First-principles data

Crystal, Space group, Case, Theory, DOS near EF (about ±0.2 eV) [states/eV per atom]
Sc5Zn4Al (1 0 1), "P4/mmm, No. 123", 13.0 Å thick film, r2SCAN meta-GGA, 0.854
LaPd4In2 (1 0 1), "I4/mmm, No. 139", 13.1 Å thick film, DFT (PBEsol), 0.494